Computed values

Sr6N2PSb (space group P4/mmm) was studied in PET-OMat-S (machine-learned potential), where its energy of formation equals -0.87 eV per atom.
PdSeS (space group Pca2_1) was studied in PET-OMAD-S (machine-learned potential) (remark: doubtful: it includes the strain energy of another functional's geometry), where its energy of formation equals -0.29 eV per atom.
Na6CSe (space group Pmmm) was studied in WC, where its energy of formation equals 0.12 eV per atom.
Within PET-MAD-S 1.6+D3(BJ) (machine-learned potential), InGaAlN3 (space group P3m1) is found to have an energy of formation of -0.76 eV per atom.
ScY2InO6 (space group R3) was studied in PBE (remark: doubtful: it includes the strain energy of another functional's geometry), where its energy of formation equals -3.01 eV per atom.
RbLaSn2O6 (space group P4/mmm) was studied in PBEsol, where its energy of formation equals -2.16 eV per atom.
W2IrNi (space group Pmmm) was studied in revTPSS (remark: doubtful: it includes the strain energy of another functional's geometry), where its energy of formation equals -0.09 eV per atom.
Within PBEsol, NbTiMo2Si8 (space group Pm) is found to have an energy of formation of -0.40 eV per atom.
Within revPBE, AuInSn3 (space group Cc) (remark: doubtful: it includes the strain energy of another functional's geometry) is found to have an energy of formation of -0.06 eV per atom.
Within SevenNet-l3i5 (machine-learned potential), LaLuAl2O6 (space group R32) is found to have an energy of formation of -3.29 eV per atom.
EuTi4O9 (space group Pmmn) was studied in PBE+U, where its energy of formation equals -3.50 eV per atom.
Within PBEsol, ordered Al0.5Ga1.5O3 (space group R-3) (remark: doubtful: it includes the strain energy of another functional's geometry) is found to have an energy of formation of -2.18 eV per atom.
PbTi2ZrO6 (space group I-42m) was studied in PBE (remark: doubtful: it includes the strain energy of another functional's geometry), where its energy of formation equals -2.48 eV per atom.
Within PBEsol, LaNbO4 (space group Cmmm) is found to have an energy of formation of -2.95 eV per atom.
Ga2Al5P2As5 (space group R3m) was studied in LAK (remark: doubtful: it includes the strain energy of another functional's geometry), where its energy of formation equals -0.60 eV per atom.
Within SevenNet-l3i5+D3(BJ) (machine-learned potential), Zn2SnGeO6 (space group R3) is found to have an energy of formation of -1.58 eV per atom.
Within SevenNet-l3i5+D3(BJ) (machine-learned potential), ordered Mg0.5Cd0.5SnO3 (space group R3) is found to have an energy of formation of -1.84 eV per atom.
Within LDA, NiAs-type NiTe (space group P63/mmc) (remark: doubtful: it includes the strain energy of another functional's geometry) is found to have an energy of formation of -0.21 eV per atom. In the lab, it shows a formation enthalpy of -8.52 kcal/mol (NiAs type, 298 K).
Within PBE+D3(BJ), Hg3S2Se (space group I-4m2) is found to have an energy of formation of -0.21 eV per atom.
Pb4Sb2O (space group I4/mmm) was studied in PBEsol, where its energy of formation equals -0.24 eV per atom.
Within r²SCAN, CsRbPtI6 (space group F-43m) (remark: doubtful: it includes the strain energy of another functional's geometry) is found to have an energy of formation of -1.10 eV per atom.
ZnCuIn4O8 (space group F-43m) was studied in MACE-MPA-0 (machine-learned potential), where its energy of formation equals -1.50 eV per atom.
ordered In0.5Ga0.5AlO3 (space group R3) was studied in SevenNet-l3i5+D3(BJ) (machine-learned potential), where its energy of formation equals -2.39 eV per atom.
Within r²SCAN, Sc2PbS4 (space group Pnma) (remark: doubtful: it includes the strain energy of another functional's geometry) is found to have an energy of formation of -1.78 eV per atom.
CoGa2 (space group P4/mmm) was studied in PBE, where its energy of formation equals -0.22 eV per atom.
K3NbO8 (space group I-42m) was studied in LDA (remark: doubtful: it includes the strain energy of another functional's geometry), where its energy of formation equals -1.71 eV per atom.
La5Sn3 (space group P6_3/mcm) was studied in PBE (remark: doubtful: it includes the strain energy of another functional's geometry), where its energy of formation equals -0.66 eV per atom.
AuIn2Sb2 (space group C2/c) was studied in AM05 (remark: doubtful: it includes the strain energy of another functional's geometry), where its energy of formation equals -0.08 eV per atom.
Re3MoO12 (space group P4/mmm) was studied in r²SCAN (remark: doubtful: it includes the strain energy of another functional's geometry), where its energy of formation equals -1.83 eV per atom.
Within PET-OMat-S (machine-learned potential), ReMoS4 (space group R3m) (remark: doubtful: it includes the strain energy of another functional's geometry) is found to have an energy of formation of -0.56 eV per atom.
Within PBE, CsCl-type CaHg is found to have an energy of formation of -0.56 eV per atom. As measured, it has a formation enthalpy of -114 kJ/mol (298 K, Knudsen effusion mass spectrometry).
cubic HfO2 (space group Fm-3m) was studied in LDA, where its energy of formation equals -3.97 eV per atom. In the lab, HfO2 (phase not stated) shows a formation enthalpy of -271.5 kcal/mol (298 K).